According to OFR2, rhombohedral Ca4Pt3 (space group #166) (remark: doubtful: it includes the strain energy of another functional's geometry) has a formation energy of -0.81 eV per atom.

According to optB88-vdW, monoclinic BaS2 (space group #15) has a formation energy of -1.70 eV per atom.